Simulation summary

InGaZnO₄ (amorphous, low density, 4.75 g/cm³), O atom (bonded to 2 In and 1 Ga; 2.69 Å from the defect) at an O vacancy holding one H (charge -1; as H on metal; the missing O was bonded to 2 In and 1 Ga; nearest metals Ga at 1.6 Å, In at 2.3 Å, Ga at 3.3 Å, In at 3.6 Å and In at 3.7 Å) / r2SCAN (remark: not checked against measurements; a learned potential made the glass; metals trap two of the electrons, and in HSE06 such forms are almost never as stable as charge +1; without the cell's charged background, about 0.2 eV higher per unit of positive charge; with the core hole its sign may differ) / O 1s binding energy shift without final-state effects, relative to the O average in the defect-free film -0.18 eV / O 1s BE shift (initial state only, same atom, defective minus pristine) -0.25 eV